Simulation summary

Task: estimate the r²SCAN result for BaPdAgPb2 [Cmce] (no spin).
Answer: volume 27 Å³/atom

Q: What does diffusion Monte Carlo on cohesion (with LDA's fixed nodes, against r²SCAN) give for tetragonal Be3P2 (beryllium phosphide) [P4_2/nmc]?
A: The correction by diffusion Monte Carlo to the cohesive energy is -0.28 eV per atom.